First-principles data

Calculations on thallium indium disulfide-III with strained cells' stresses (r²SCAN+rVV10) yield a longitudinal modulus CL as entered in AMSET of 93 GPa.
Calculations on orthorhombic silver indium sulfide (temperature: 600, bands: hse06, carriers: electrons, doping: 19) with strained cells' stresses (r²SCAN) yield a longitudinal modulus CL as entered in AMSET of 78 GPa.
With strained cells' stresses (r²SCAN), we obtain for Mg4ZnSe5 in R3m a longitudinal modulus CL as entered in AMSET of 78 GPa.
Calculations on NbBr2Cl2 in Immm, no. 71 with strained cells' stresses (r²SCAN+rVV10) yield a longitudinal modulus CL as entered in AMSET of 33 GPa.
With strained cells' stresses (r²SCAN+U), we obtain for LiNbO3-type zinc metatitanate in R3c, no. 161 a longitudinal modulus CL as entered in AMSET of 308 GPa.
Calculations on CdMgSe2 in P-4m2, no. 115 with strained cells' stresses (r²SCAN) yield a longitudinal modulus CL as entered in AMSET of 72 GPa.
Calculations on CdInPSe in R3m with strained cells' stresses (r²SCAN) yield a longitudinal modulus CL as entered in AMSET of 91 GPa.
With strained cells' stresses (r²SCAN+D4), we obtain for tetradymite-type Bi2Te2Se in R-3m a longitudinal modulus CL as entered in AMSET of 50 GPa.
With strained cells' stresses (r²SCAN+rVV10), we obtain for CdCaSeS in P3m1, no. 156 a longitudinal modulus CL as entered in AMSET of 57 GPa.
With strained cells' stresses (r²SCAN+rVV10), we obtain for SrGeSe2 in P21/c, no. 14 (temperature: 600, bands: hse06, carriers: electrons, doping: 19) a longitudinal modulus CL as entered in AMSET of 50 GPa.
Calculations on Mg4TiN4 in P-1 with strained cells' stresses (r²SCAN) yield a longitudinal modulus CL as entered in AMSET of 233 GPa.
Calculations on Rb2HgSnTe4 in I-42m with strained cells' stresses (r²SCAN+rVV10) yield a longitudinal modulus CL as entered in AMSET of 36 GPa.
With strained cells' stresses (r²SCAN+rVV10), we obtain for ZnCd2Se3 in Imm2, no. 44 a longitudinal modulus CL as entered in AMSET of 83 GPa.
Calculations on SrLa2O4 in Fd-3m with strained cells' stresses (r²SCAN) yield a longitudinal modulus CL as entered in AMSET of 138 GPa.
Calculations on Mg3ZnO4 in Pm-3m with strained cells' stresses (r²SCAN+rVV10) yield a longitudinal modulus CL as entered in AMSET of 338 GPa.
Calculations on InMg2CuSe4 in I-42m, no. 121 (temperature: 600, bands: hse06, carriers: electrons, doping: 19) with strained cells' stresses (r²SCAN+rVV10) yield a longitudinal modulus CL as entered in AMSET of 82 GPa.